DFT results

Calculations on KSr3Ir8 (R32) with r2SCAN meta-GGA yield a net magnetic moment of 0.00 μB per atom.
With r2SCAN meta-GGA, we obtain for Zr4In2GaN2 (P3m1, no. 156) a bulk modulus of 129 GPa.
With r2SCAN meta-GGA, we obtain for Mn4VN5 (I4/mmm, no. 139) a volume of 9.2 Å³ per atom.
Calculations on the Y5Ag2(11-2) surface (C2/c, no. 15) with r2SCAN meta-GGA (remark: perhaps lowered by a distortion) yield a surface energy of 1.06 J/m².
Calculations on YNiO3 (R-3, no. 148) with r2SCAN+U yield a volume of 10.5 Å³ per atom.
Calculations on the MgPtSi(11-21) surface (P-62m, no. 189) with r2SCAN meta-GGA yield a surface energy of 1.02 J/m².
With r2SCAN meta-GGA, we obtain for CeGaO3 (Pnma, no. 62) a volume of 11.7 Å³ per atom.
With r2SCAN meta-GGA, we obtain for TaNiAl (Cmcm, no. 63) a mean energy of a set of vacancies of 2.65 eV.
Calculations on Ba3GaN3 (P63/m, no. 176) with r2SCAN+rVV10 yield a density of 5.54 g/cm³, an energy above competing phases of -11 meV/atom and a cohesive energy of 4.20 eV/atom.
Calculations on the TaW2Mo2(105) surface (I4/mmm, no. 139) with r2SCAN meta-GGA yield a work function of 4.65 eV.
Calculations on SrBi2O4 (P42/mbc, no. 135) with r2SCAN+rVV10, with faces that a learned potential relaxed and DFT didn't yield a formation energy of a 5 nm particle, from slabs that a learned potential relaxed and DFT didn't of -1.686 eV per atom.
Calculations on GdSnTaO6 (P21/c, no. 14) with r2SCAN meta-GGA yield a volume of 12.6 Å³ per atom.
Calculations on Mo2GaB2 (Pmmn, no. 59) with r2SCAN, Reuss's bound at 300 K yield a Reuss bulk modulus at 300 K by r2SCAN of 242.5 GPa.
With r2SCAN+U, we obtain for La2NiHfO6 (P21/c, no. 14) a density of 7.76 g/cm³ and an energy above competing phases of 9 meV/atom.
With DD-RSH-CAM with spin-orbit coupling, we obtain for NaMgAl13Te20 (P1, no. 1) a calculated excess of the least direct gap over the band gap by DD-RSH-CAM of 0.06 eV.
With r2SCAN+U, we obtain for MnTiV4O14 (P-1, no. 2) a formation energy of -2.38 eV per atom.
With r2SCAN meta-GGA, we obtain for the La6Zn2O6Te2Se3(001) surface (Imm2, no. 44) a surface energy of 0.73 J/m².
Calculations on the (-112) surface of Hf3Ti3C2N3 (P1) with r2SCAN meta-GGA yield a surface energy of 1.84 J/m².
Calculations on the (01-18) surface of Ni3Zr8IrN8Se8 (R-3m) with r2SCAN meta-GGA yield a surface energy of 1.04 J/m².
Calculations on Ti8C3N4 (R-3m, no. 166) with DFT (PBEsol) yield a volume of 10.2 Å³ per atom.
Calculations on a neutral Ga-site vacancy (V_Ga) in Li11Mg2Ga5Al6O24 (P1, no. 1) (Ga-rich chemical potentials) with r2SCAN meta-GGA yield a formation energy of 9.56 eV.
With r2SCAN meta-GGA, we obtain for MgRu8Ga23 (C2/m, no. 12) a formation energy of -0.38 eV per atom.
Calculations on P-site Si (Si_P) in GaAl5P6 (P31m, no. 157) with r2SCAN+rVV10, against HSE06's band edges yield a dopant acceptor level above the valence-band top of 0.83 eV and a defect's deepest level, from the nearer band edge of 0.83 eV.
With r2SCAN meta-GGA, we obtain for NiB (Cmcm) a density of 7.31 g/cm³, an energy above competing phases of 2 meV/atom, a cohesive energy of 5.67 eV/atom and a states at Fermi level of 0.26 per eV per atom. As measured, it has a density of 7.17 g/cm³ (orthorhombic, theoretical density from lattice).
Calculations on Cu on Zn's site in CsLaZnTe3 (Cmcm) with r2SCAN, against HSE06's band edges yield a defect's acceptor level, above the valence-band top of 0.70 eV, a defect's deepest level, from the nearer band edge of 0.70 eV, a peak of the defect's emission of 1.27 eV and a defect's classical barrier to capture of 1.16 eV.
With r2SCAN+rVV10, we obtain for RbNa3O2 (R-3m) a net magnetic moment of 0.00 μB per atom.
With HSE06, as a correction to r2SCAN+rVV10, we obtain for the Rb3Li2ZnAsTe2(001) surface (Pmmn, no. 59) an ionisation energy by HSE06 of 2.21 eV and an electron affinity by HSE06 at the most stable face of 0.22 eV.
With a search for surface states (r2SCAN), we obtain for CdSiAs2 (Pna21, no. 33) (face: (1 0 0)) a calculated part of the gap that surface states fill of 0.05 eV, a calculated reach of filled surface states into the gap of 0.00 eV and a calculated reach of empty surface states into the gap of 0.05 eV.
With r2SCAN meta-GGA, we obtain for CaSi2 (P63/mmc, no. 194) (face: (0 0 1)) a mean surface energy of the equilibrium shape of 0.52 J/m², a share of the equilibrium shape on its main form of face of 100 %, a flatness of the equilibrium shape of 1, an elongation of the equilibrium shape of 1.06, a sphericity of the equilibrium shape of 0.89 and a formation energy of a 5 nm particle of -0.262 eV per atom.
Calculations on In4AlN5 (Cm, no. 8) with r2SCAN meta-GGA yield a volume of 14.4 Å³ per atom.
With r2SCAN meta-GGA, we obtain for CaSiTeO6 (P6322, no. 182) a volume of 11.9 Å³ per atom.
Calculations on the Sr2Ir5Ga2(0001) surface (R-3m, no. 166) with r2SCAN meta-GGA (remark: on (0001), next to Ir) yield an energy of N2's fragments side by side in r2SCAN of -2.29 eV.